Computed values

formula, space group, theory, remark, result, experimental value
GeSiO4, F222, DFT-PBEsol, -, mean electronic relative permittivity 3.611; long-wavelength refractive index (mean over directions) 1.900, -
monoclinic Si₃GeC₂O₄, C2, PBE+D3(BJ), -, mean electronic relative permittivity 4.090; long-wavelength refractive index (mean over directions) 2.022, -
monoclinic Pd₂TeSe₃, P2₁, DFT-PBE, doubtful, mean electronic relative permittivity 14.30; long-wavelength refractive index (mean over directions) 3.782, -
tetragonal Li₂ClF, P4/mmm, DFT-PBEsol, -, mean electronic relative permittivity 2.605; long-wavelength refractive index (mean over directions) 1.614; birefringence (extraordinary less ordinary index) -0.039, -
monoclinic lithium zirconate, -, DFT-PBEsol, -, mean electronic relative permittivity 4.214; long-wavelength refractive index (mean over directions) 2.053, -
rhombohedral Sc₃InGa₂N₆, R3, r2SCAN+D3(BJ), -, mean electronic relative permittivity 6.165; long-wavelength refractive index (mean over directions) 2.483, -
cubic Sc₄MgZnS₈, F4̄3m, DFT-PBEsol, doubtful, mean electronic relative permittivity 7.268, -
ScInAl2N4, Pm, DFT-r2SCAN, -, mean electronic relative permittivity 5.452, -
orthorhombic lithium orthogermanate, Cmcm, DFT-PBE, -, mean electronic relative permittivity 2.962; long-wavelength refractive index (mean over directions) 1.721, -
ferroelectric LiNbO3, R3c, DFT-PBEsol, -, mean electronic relative permittivity 5.484; long-wavelength refractive index (mean over directions) 2.342; birefringence (extraordinary less ordinary index) -0.036, "electronic permittivity = 4.5 (single crystal, at 1060 nm, square of refractive index at 1.06 um), refractive index = 2.272 (single crystal, at 700 nm), size of the birefringence = 0.09 (single crystal, at 589 nm)"
cubic Cs₃RbF₄, Pm3̄m, DFT-PBEsol, -, mean electronic relative permittivity 2.357; long-wavelength refractive index (mean over directions) 1.535; birefringence (extraordinary less ordinary index) 0.000, -
rock-salt silver bromide, Fm3̄m, DFT-PBEsol, -, mean electronic relative permittivity 6.500; long-wavelength refractive index (mean over directions) 2.549; birefringence (extraordinary less ordinary index) 0.000, "electronic permittivity = 4.68 (used in low-temperature polaron analysis), refractive index = 2.253 (bromargyrite (halite type), at 589 nm)"